Calculated properties

According to DFT-HSE06, Ni on Zr's site in monoclinic ZrO2 (space group P21/c) (charge -1, spin 1/2, about C1 symmetry) has a total nickel spin population of 1.03 electrons, a total oxygen spin population of -0.05 electrons and a total zirconium spin population of 0.01 electrons. According to PBEsol on HSE06 geometries, nickel substituting for yttrium in bixbyite Y2O3 (-2 charge state, spin-1/2, at the Y site with 6 O neighbors at an average distance of 2.28 Å, near-C1 symmetry) has a total nickel spin population of 0.91 electrons, a total oxygen spin population of 0.10 electrons and a total yttrium spin population of -0.02 electrons.